First-principles data

* MgHfCu4 intermetallic in F-43m, (111) face: DFT (r2SCAN) surface energy per unit area 1.7 J/m2
* Ta4Nb3Co6 in R-3m: DFT (r2SCAN) bulk modulus B_0 185 GPa
* vanadium cobalt silicide (V6CoSi) in Pm-3, (221) face, spin polarization neglected: DFT (r2SCAN) work function Φ 3.9 eV
* BaPd3Ag2 intermetallic in P6/mmm, (10-10) face: RPBE ΔE_O (RPBE) 0.95 eV
* barium silver scandium oxide (Ba2AgScO4) in P4/mmm, (001) face: DFT (r2SCAN) (remark: may be polar) surface energy per unit area 1.0 J/m2
* MnP-type IrSi in Pnma, temperature: 1600: PET-MAD, by classical dynamics at 300 K linear CTE at 300 K (MD, universal potential) 7.2 10⁻⁶/K
* PrZnSbO in P4/nmm: DFT (r2SCAN) density 6.75 g/cc, energy above the lowest-energy combination of other phases -56 meV/atom
* cadmium zinc selenide (CdZn4Se5) in I-4m2: a fit to the RPA's screening (on r²SCAN's bands) screening parameter 1.21 Å⁻¹